Calculated properties

We ran B3LYP-D4/C-PCM on the second intermediate in the aqueous cleavage of the Y-O bond of Y(OH)2(H2O)-OSi(OH)3 (a cluster model of a silicate of Y) by HF2⁻ (3 further explicit waters, etchant at 1 mol/L, a path on which the metal first binds the new group; at this point: with the bond whole and a new group other than water on the metal) and found that its length of the Y–O bond to the leaving group is 2.329 Å. When the first reaction intermediate formed when HF breaks the Y-O bond of Y(OH)F(H2O)-OY(OH)2(H2O) (a model cluster for Y2O3) in water (3 further explicit waters, etchant at 1 mol/L, a path on which the metal first binds the new group; at this point: with the bond whole and a new group other than water on the metal) is calculated with B3LYP-D4/C-PCM, the length of the Y–O bond to the leaving group is 2.258 Å. When the second transition structure along the aqueous reaction pathway for F⁻-mediated Y–O scission in Y2O3 modeled as an Y(OH)F(H2O)-OY(OH)2(H2O) cluster (3 further explicit waters, etchant at 1 mol/L, a path on which the metal first binds the new group; at this point: Y-O breaks) is calculated with B3LYP-D4/C-PCM, the length of the Y–O bond to the leaving group is 3.265 Å and the magnitude of the unstable-mode frequency is 94 cm⁻¹. We ran B3LYP-D4/C-PCM on the intermediate in the aqueous cleavage of the Y-O bond of YF2(H2O)-OY(OH)2(H2O) (a cluster model of Y2O3) by HF with H3O⁺ (3 further explicit waters, etchant at 1 mol/L, its parts already together, a path on which the metal first binds the new group; at this point: with the bond whole and a new group other than water on the metal) and found that its length of the Y–O bond to the leaving group is 2.312 Å. When the first transition state in the aqueous cleavage of the Y-O bond of YCl2(H2O)-OY(OH)2(H2O) (a cluster model of Y2O3) by H3PO4 (3 further explicit waters, etchant at 1 mol/L, a path on which the metal first binds the new group; at this point: Y-O forms) is calculated with B3LYP-D4/C-PCM, the length of the Y–O bond to the leaving group is 2.198 Å, the magnitude of the unstable-mode frequency is 76 cm⁻¹, the Y-O distance (forming bond) is 3.326 Å and the attack angle relative to the bond to the leaving group is 68 °. We ran B3LYP-D4/C-PCM on the first reaction intermediate formed when HF breaks the Y-O bond of YCl2(H2O)-OY(OH)2(H2O) (a model cluster for Y2O3) in water (3 further explicit waters, etchant at 1 mol/L, a path on which the metal first binds the new group; at this point: with the bond whole and a new group other than water on the metal) and found that its length of the Y–O bond to the leaving group is 2.292 Å, its yttrium–fluorine distance in the new bond is 2.151 Å and its angle between the newly formed bond and the leaving-group bond is 87 °. We ran B3LYP-D4/C-PCM on the first transition state (TS1) in the aqueous reaction of F⁻ with Y(OH)2(H2O)-OY(OH)2(H2O) (Y2O3 model cluster, Y-O scission) (3 further explicit waters, etchant at 1 mol/L, a path on which the metal first binds the new group; at this point: Y-F forms) and found that its length of the Y–O bond to the leaving group is 2.304 Å, its magnitude of the unstable-mode frequency is 110 cm⁻¹, its Y-F distance (forming bond) is 2.875 Å and its attack angle relative to the bond to the leaving group is 128 °. When the second intermediate in the aqueous cleavage of the Y-O bond of Y(OH)2(H2O)-OSi(OH)3 (a cluster model of a silicate of Y) by H3PO4 (3 further explicit waters, etchant at 1 mol/L, a path on which the metal first binds the new group; at this point: with the bond whole and a new group other than water on the metal) is calculated with B3LYP-D4/C-PCM, the length of the Y–O bond to the leaving group is 2.435 Å.